DFT results

Calculations on Cs replacing Rb (next to 4 Au and 2 Br) in Rb3AuBr2 [I4/mmm] (1/15 substitution) with DFT-HSE06 (remark: doubtful: it includes the strain energy of another functional's geometry) yield a substitution energy E_sub of -0.06 eV. Calculations on a neutral vacant O site (site 1 of 4) in SrSc2TiO6 [Pmn21] (40-atom host supercell, chemical potentials taken from the elemental phases) with SevenNet-l3i5 (machine-learned potential) yield a formation energy of 5.12 eV. With DFT-r2SCAN, we obtain for Sn replacing Sb (10-fold site) in RbKAuSb [Amm2] (1/8 substitution) a net magnetic moment of the simulation cell (spin only) of 1 μB and a maximum local spin moment of 0.174 μB. With DFT-HSE06, we obtain for Mo replacing Si in ditantalum silicide [I4/mcm] (1/8 substitution) a substitution energy E_sub of 3.25 eV. With DFT-PBEsol, we obtain for the (100) face of GdOs2Si2 [I4/mmm] (film 4.1 angstroms in thickness) a γ_surf of 2.47 J/m2. With DFT-PBEsol, we obtain for a neutral vacant Se site (4-fold site) in Co4InSe8 [F-43m] (26-atom host supercell, chemical potentials taken from the elemental phases) a formation energy of 1.33 eV. Calculations on AsP5 [Cm] with r2SCAN+rVV10 yield a calculated minimum direct energy gap of 0.439 eV. With DFT-PBEsol, we obtain for a neutral Ti antisite on the Cu site in Ti2CuAl3 [R-3m] (simulation box of 48 atoms) a DOS within ~0.4 eV of E_F of 0.880 states/eV per atom. With DFT-PBEsol, we obtain for Mo2PtC [P-3m1] a wavenumber of the lowest-lying optical phonon at the Brillouin zone centre (negative if imaginary) of 92.45 cm^-1. With DFT-PBEsol, we obtain for Fe replacing Co (site 4 of 4) in IrCo [R3m] (Fe doping level: 6.25%) (remark: not the ground state) a DOS within ~0.4 eV of E_F of 1.224 states/eV per atom, a spin polarization ratio near the Fermi energy of -17.48 %, a net magnetic moment of the simulation cell (spin only) of 27.17 μB and a maximum local spin moment of 2.567 μB. With DFT-PBEsol, we obtain for a neutral vacant Pd site in PdAu3Ag5Sn3 [P3m1] (simulation box of 48 atoms) a DOS within ~0.4 eV of E_F of 0.336 states/eV per atom. With DFT-r2SCAN, we obtain for H replacing N (site 2 of 2) in CrWN2 [Cm] (1/16 substitution) a DOS within ~0.4 eV of E_F of 0.337 states/eV per atom, a spin polarization ratio near the Fermi energy of -3.05 %, a net magnetic moment of the simulation cell (spin only) of 0.977 μB and a maximum local spin moment of 2.736 μB. Calculations on the (001) surface of ZrMoSi [Pnma] (8.2 Å film) with DFT-PBEsol yield a γ_surf of 2.63 J/m2. With DFT-PBEsol, we obtain for a neutral vacant N site in V4CP2N [P-3m1] (32-atom host supercell, chemical potentials taken from the elemental phases) a formation energy of 1.83 eV. Calculations on the (100) face of BaH2TeO2F4 [Pmn21] (film 12.3 angstroms in thickness) with rMS-RPBEl (remark: doubtful: it includes the strain energy of another functional's geometry) yield a γ_surf of 0.06 J/m2. Calculations on a neutral H interstitial in RbAg3Te2 [P-3m1] (simulation box of 36 atoms) with DFT-r2SCAN yield a net magnetic moment of the simulation cell (spin only) of 1 μB and a maximum local spin moment of 0.196 μB. Calculations on a (110) film of Hf2ZnIn (roughly 8 Å in thickness, outermost In sites occupied by Al) with DFT-PBEsol yield a DOS within ~0.2 eV of E_F of 0.905 states/eV per atom. With DFT-r2SCAN, we obtain for Zr3Re8Al [P3m1] a V/N of 17.0 Å^3/atom. With DFT-r2SCAN, we obtain for CrPdAgAu [Pmmm] a density of 11.89 g/cm3, an average nearest-neighbour interatomic distance of 2.821 Å, an Au–neighbour distance averaged over the 12 closest atoms of 2.839 Å and an Ag–neighbour distance averaged over the 12 closest atoms of 2.839 Å. With DFT-HSE06, we obtain for Bi replacing Sr in Sr2AsI [R-3m] (1/14 substitution) a calculated largest energy gap near the Fermi level of 1.358 eV, a calculated gap between the highest occupied and lowest unoccupied levels of 0.493 eV, a net magnetic moment of the simulation cell (spin only) of 1 μB and a maximum local spin moment of 0.166 μB. Calculations on a sheet of HfSnSSe3 with HISS (remark: doubtful) yield an E_vac − E_VBM of 7.02 eV. With DFT-r2SCAN, we obtain for a (010) film of ordered Mg0.2Cd0.2Zn0.6Te (film thickness ~9 Å, plane indexed on the ordered lattice, S replacing the outermost Te atoms) an E_vac − E_VBM of 5.71 eV. Calculations on Pd2NiSb6 [P-31m] with r2SCAN+rVV10 (remark: doubtful: it includes the strain energy of another functional's geometry) yield an E_form of -0.22 eV atom⁻¹. With DFT-r2SCAN, we obtain for IrPt2Sn4 [R-3m] a calculated bandgap energy of 0.00 eV. Calculations on the (110) face of Ta5W4Al [P4/mmm] (film 6.9 angstroms in thickness) with DFT-HSE06 yield a work function Φ of 5.00 eV. Calculations on YSc2RhAl3Si2 [Amm2] with rSCAN yield a DOS within ~0.4 eV of E_F of 0.316 states/eV per atom. Calculations on Zn4Se3Te [I-42m] with Stillinger-Weber (force field) yield an incompressibility of 72 GPa. With DFT-PBEsol, we obtain for ScZrTaO6 [P42nm] an E_form of -3.31 eV atom⁻¹. With PET-OMat-S (machine-learned potential), we obtain for the (110) face of MgScCuZn [F-43m] (film 9.0 angstroms in thickness) a γ_surf of 1.13 J/m2. With HSE06+D3(BJ), we obtain for Br substituting for I (next to 1 Ca and 2 Cd) in CaCdI4 [C2/m] (1 in 24) a calculated largest energy gap near the Fermi level of 3.354 eV and a calculated gap between the highest occupied and lowest unoccupied levels of 3.354 eV. Calculations on the (10-10) face of BaRh2Zn [R-3m] (film 7.7 angstroms in thickness) with HISS+SOC yield a DOS within ~0.2 eV of E_F of 0.295 states/eV per atom. Calculations on Br substituting for S (5-fold site) in SrCuInS3 [Cmcm] (1 in 18) with DFT-PBEsol yield a calculated largest energy gap near the Fermi level of 0.456 eV and a calculated gap between the highest occupied and lowest unoccupied levels of 0.000 eV.